Computed values

1. RuCp2 adsorbed on β-Si3N4(0001) with 6.0 Si-H and 6.0 NH per nm², molecular adsorption, coverage 0.67 nm⁻²: r²SCAN+rVV10 adsorption-induced deformation energy of the surface 0.02 eV, adsorbate distortion energy 0.01 eV, interaction energy of adsorbate and substrate frozen in their adsorbed geometries -0.64 eV, ΔE_c,nl on adsorption (nonlocal dispersion term) -0.45 eV
2. HNMe2 adsorbed on Si(100)-(2×1), with one Br on each dimer atom, molecular adsorption, coverage 0.85 nm⁻²: r²SCAN+rVV10 adsorption-induced deformation energy of the surface 0.00 eV, adsorbate distortion energy 0.00 eV, interaction energy of adsorbate and substrate frozen in their adsorbed geometries -0.32 eV, ΔE_c,nl on adsorption (nonlocal dispersion term) -0.17 eV
3. PH3 adsorbed on bare amorphous HfO2, coverage 0.84 per nm², intact: r²SCAN+rVV10 (remark: one small patch, and a learned potential made the glass) adsorption-induced deformation energy of the surface 0.16 eV, adsorbate distortion energy 0.09 eV, interaction energy of adsorbate and substrate frozen in their adsorbed geometries -1.36 eV, ΔE_c,nl on adsorption (nonlocal dispersion term) -0.21 eV, adsorption ΔZPE 0.09 eV, highest harmonic wavenumber of the adsorbate 2497 cm⁻¹
4. hexafluoroacetylacetone (enol) adsorbed on hydroxylated bixbyite In2O3(111), with 3.4 bridging OH per nm², molecular adsorption, coverage 0.56 nm⁻²: r²SCAN+rVV10 (remark: at best metastable, as a reacted form is lower in r2SCAN+rVV10) adsorption-induced deformation energy of the surface 1.12 eV, adsorbate distortion energy 1.99 eV, interaction energy of adsorbate and substrate frozen in their adsorbed geometries -4.75 eV, ΔE_c,nl on adsorption (nonlocal dispersion term) -0.74 eV
5. MoF6 on the bare (10-10) surface of wurtzite ZnO, molecular adsorption, coverage 0.75 nm⁻²: r²SCAN+rVV10 (remark: at best metastable, as a reacted form is lower in r2SCAN+rVV10; a bond of the surface opens) adsorption-induced deformation energy of the surface 2.87 eV, adsorbate distortion energy 3.86 eV, interaction energy of adsorbate and substrate frozen in their adsorbed geometries -9.07 eV, ΔE_c,nl on adsorption (nonlocal dispersion term) -0.42 eV